Compound  Method  Remark  Heat of reaction at 298 K (ΔH) [eV]
the reaction MoOCl4(g) + 3 CH3OH(g) → Mo(s) + 3 HCHO(g) + 4 HCl(g) + H2O(g)  ωB97M(2) with measured sublimation enthalpies  the same calculation in ωB97M-V missed its lab check  2.54